[r2SCAN meta-GGA] CdH2O2 in #164, sheet, 4-layer-thick film (remark: doubtful): harmonic mean of the directional hole effective masses = 1.063 m_e